Computed values

PBEsol ΔSCF on r2SCAN+rVV10 geometries predicts that a Cl atom (bonded to Hf of the surface) of reacted HCl (split into Cl (on Hf) and H (on O)) on F-terminated amorphous HfO₂ (6.7 F nm⁻²) (adsorption density 0.84 nm⁻²) (remark: its lab check passed, but had no case like this; one small patch, and a learned potential made the glass; the surface is metastable, as it has a lower form; other products may be lower) has a Cl 2p3/2 binding energy (referenced to the vacuum level of the adsorbate-free surface, calibrated to one measured line) of 203.39 eV.
r2SCAN ΔSCF on r2SCAN+rVV10 geometries predicts that a Cl atom (bonded to Mo, and to Ir of the surface; one of 2 alike) of intact adsorbed MoCl5 on 0.25 ML O(fcc)/Ir(111)-(2×2) (adsorption density 0.98 nm⁻²) (remark: its lab check passed, but had no case like this; may be in another magnetic state; at best metastable, as a reacted form is lower; a bond of the surface opens) has a Cl 2p3/2 core-level binding energy relative to EF (calibrated against one experimental peak) of 197.48 eV.
r2SCAN ΔSCF on r2SCAN+rVV10 geometries gives a Cl atom (bonded to W, and to 2 Cu of the surface; one of 2 alike) of intact adsorbed WCl5 on bare Cu(111) surface (adsorption density 1.14 nm⁻²) (remark: its lab check passed, but had no case like this; may be in another magnetic state) a Cl 2p3/2 core-level binding energy relative to EF (calibrated against one experimental peak) of 197.83 eV.
r2SCAN ΔSCF on r2SCAN+rVV10 geometries predicts that a Cl atom (in Cl3Ti; bonded to Ti, and to Ge of the surface) of the adsorbed product of the step TiCl4 → TiCl3* + Cl* on pristine p(2×2)-reconstructed Ge(100) with buckled dimers (adsorption density 0.78 nm⁻²) (remark: its lab check passed, but had no case like this; the product may have lower forms) has a Cl 2p3/2 binding energy (referenced to the vacuum level of the adsorbate-free surface, calibrated to one measured line) of 204.03 eV.
HSE06 ΔSCF on r2SCAN+rVV10 geometries predicts that a Cl atom (bonded to Al of the surface) of reacted BCl3 (split into BCl2 (on O) and Cl (on Al)) on hydroxylated α-Al2O3(0001), with 5.1 terminal OH and 5.1 bridging OH per nm² (coverage 0.73 per nm²) (remark: its lab check passed, but had no case like this; other products may be lower) has a Cl 2p3/2 binding energy (referenced to the vacuum level of the adsorbate-free surface, calibrated to one measured line) of 204.51 eV.
r2SCAN ΔSCF on r2SCAN+rVV10 geometries predicts that a Cl atom (in Cl5Si2; bonded to Si; one of 5 alike) of the adsorbed product of the step O-H* + Si2Cl6 → O-Si(SiCl3)Cl2* + HCl (SiCl3 = trichlorosilyl) on Si₀.₅Ge₀.₅(100) slab with one Si-bound OH and one Ge-bound H per dimer, alternating between the two sides of the row (adsorption density 0.82 nm⁻²) (remark: its lab check passed, but had no case like this; one random arrangement of the alloy; the product may have lower forms) has a Cl 2p3/2 binding energy (referenced to the vacuum level of the adsorbate-free surface, calibrated to one measured line) of 204.88 eV.
PBEsol ΔSCF on r2SCAN+rVV10 geometries predicts that a Cl atom (in CH3AlCl; bonded to Al, and to Ga of the surface) of reacted AlMe2Cl (split into CH3AlCl (on Ga and N) and CH3 (on Ga)) on clean (10-10) surface of GaN (adsorption density 1.01 nm⁻²) (remark: its lab check passed, but had no case like this; other products may be lower) has a Cl 2p3/2 binding energy (referenced to the vacuum level of the adsorbate-free surface, calibrated to one measured line) of 204.47 eV.
r2SCAN ΔSCF on r2SCAN+rVV10 geometries predicts that a Cl atom (in Cl4W; bonded to W, and to Pd of the surface; one of 3 alike) of the adsorbed product of the step WCl5 → WCl4* + Cl* on bare Pd(111) surface (adsorption density 0.95 nm⁻²) (remark: its lab check passed, but had no case like this; the product may have lower forms) has a Cl 2p3/2 core-level binding energy relative to EF (calibrated against one experimental peak) of 198.16 eV.
PBEsol ΔSCF on r2SCAN+rVV10 geometries predicts that a Cl atom (bonded to 2 Zr of the surface) of reacted SiMeCl3 (split into CH3Cl2Si (on O and Zr) and Cl (on Zr)) on bare monoclinic ZrO2(-111) (coverage 0.75 per nm²) (remark: its lab check passed, but had no case like this; other products may be lower) has a Cl 2p3/2 binding energy (referenced to the vacuum level of the adsorbate-free surface, calibrated to one measured line) of 203.41 eV.
r2SCAN ΔSCF on r2SCAN+rVV10 geometries gives a Cl atom (bonded to 2 Zn of the surface) of reacted ZrCl4 (split into Cl3F2Zr (with F2 from the slab, on O and Zn) and Cl (on Zn)) on fluorinated ZnO(10-10) surface of wurtzite, 11.9 F per nm² (adsorption density 0.75 nm⁻²) (remark: its lab check passed, but had no case like this; the surface is metastable, as it has a lower form; other products may be lower) a Cl 2p3/2 binding energy (referenced to the vacuum level of the adsorbate-free surface, calibrated to one measured line) of 205.74 eV.
r2SCAN ΔSCF on r2SCAN+rVV10 geometries predicts that a Cl atom (bonded to 3 Co of the surface) of adsorbed atomic Cl on bare Co(0001) surface (adsorption density 1.19 nm⁻²) has a Cl 2p3/2 core-level binding energy relative to EF (calibrated against one experimental peak) of 198.67 eV.
RPBE ΔSCF on r2SCAN+rVV10 geometries gives a Cl atom (bonded to 3 Ta of the surface; one of 2 alike) of reacted HfCl4 (split into Cl2Hf (on Ta) and 2 × Cl (on Ta)) on bare θ-TaN(0001), ending in Ta (adsorption density 1.12 nm⁻²) (remark: its lab check passed, but had no case like this; the surface is metastable, as it has a lower form; other products may be lower) a Cl 2p3/2 core-level binding energy relative to EF (calibrated against one experimental peak) of 200.30 eV.
PBEsol ΔSCF on r2SCAN+rVV10 geometries gives a Cl atom (in Cl3Si; bonded to Si, and to Zn of the surface) of reacted SiCl4 (split into Cl3Si (on S and Zn) and Cl (on Zn)) on bare zinc-blende ZnS(110) (adsorption density 0.82 nm⁻²) (remark: its lab check passed, but had no case like this; other products may be lower) a Cl 2p3/2 binding energy (referenced to the vacuum level of the adsorbate-free surface, calibrated to one measured line) of 205.17 eV.
RPBE ΔSCF on r2SCAN+rVV10 geometries gives a Cl atom (in Cl4Ta; bonded to Ta; one of 2 alike) of the adsorbed product of the step TaCl5 → TaCl4* + Cl* on bare Pt(111) surface (adsorption density 0.94 nm⁻²) (remark: its lab check passed, but had no case like this; the program warned about the relaxation's electronic state; the product may have lower forms) a Cl 2p3/2 core-level binding energy relative to EF (calibrated against one experimental peak) of 198.05 eV.
PBEsol ΔSCF on HSE06 geometries predicts that an added Cl atom (bonded to 1 Si at 2.07 Å; 1.5 Å into the amorphous SiO2 from the Si0.75Ge0.25/SiO2 interface at the channel's upper face) at a Si dangling bond (backed by two Si and one Ge) with added Cl (charge 0; 0.5 Å into the amorphous SiO2 from the Si0.75Ge0.25/SiO2 interface at the channel's upper face) in a stack of HfO₂/SiO₂ on strained Si₀.₇₅Ge₀.₂₅(001) with the in-plane lattice constant of Si (remark: atoms' shifts narrowly missed their lab check; one small model of the interface; the alloy is an ordered stand-in) has a Cl 2p3/2 BE referenced to the Si₀.₇₅Ge₀.₂₅ VBM (calibrated to a single experimental peak) of 199.03 eV.
PBEsol ΔSCF on r2SCAN+rVV10 geometries predicts that a Cl atom (in Cl5Si2; bonded to Si; one of 5 alike) of the adsorbed product of the step N-H* + Si2Cl6 → N-Si(SiCl3)Cl2* + HCl (SiCl3 = trichlorosilyl) on α-cristobalite SiO2(101) with 4.9 NH2 per nm² (coverage 0.61 per nm²) (remark: its lab check passed, but had no case like this; one of several forms of this termination; the surface is metastable, as it has a lower form; the product may have lower forms) has a Cl 2p3/2 binding energy (referenced to the vacuum level of the adsorbate-free surface, calibrated to one measured line) of 204.83 eV.
PBEsol ΔSCF on r2SCAN+rVV10 geometries predicts that a Cl atom (bonded to Zr, and to Ti of the surface; one of 3 alike) of intact adsorbed ZrCl4 on clean (101) face of TiO₂ in the anatase structure (adsorption density 0.86 nm⁻²) (remark: its lab check passed, but had no case like this) has a Cl 2p3/2 binding energy (referenced to the vacuum level of the adsorbate-free surface, calibrated to one measured line) of 203.80 eV.
r2SCAN ΔSCF on r2SCAN+rVV10 geometries gives a Cl atom (in Cl3Si; bonded to Si, and to Ru of the surface; one of 2 alike) of the adsorbed product of the step SiCl4 → SiCl3* + Cl* on bare Ru(0001) surface (adsorption density 0.99 nm⁻²) (remark: its lab check passed, but had no case like this; the product may have lower forms) a Cl 2p3/2 core-level binding energy relative to EF (calibrated against one experimental peak) of 199.19 eV.